Calculated properties

Compound, System, Method, Remark, Mean initial-state 1s binding energy of the 19 Zn atoms bound to 4 O minus that of all Zn atoms [eV], Mean initial-state 1s binding energy of the 3 Zn atoms bound to 5 O minus that of all Zn atoms [eV]
a-InGaZnO (In:Ga:Zn = 1:3:2), "24 Zn atoms, defect-free quenched configuration #8", DFT (r2SCAN), not checked against measurements; a learned potential made the glass, -0.05, -0.14